At the spin-polarised G0W0@HSE06 (with PBE+U's spin-orbit coupling added) level, calcite-type VBO3 shows an energy separation between spin-up and spin-down conduction band minima from one-shot GW on HSE06 with spin-orbit interaction of 1.25 eV, a G0W0(HSE06) quasiparticle gap including SOC of 3.59 eV and an onset of unoccupied d states measured from EC (G0W0+SOC, HSE06 starting point) of 0.00 eV. At the r²SCAN level, GdPt2 in Fd-3m shows a K0 of 175 GPa. According to r²SCAN, CuAu3S2 in R-3m, rhombohedral has an O2 mass uptake (step 1) of 8.9 %. According to r²SCAN, Cs2Ta4O11 in P3m1 has a cell volume per atom of 14.9 A^3/atom.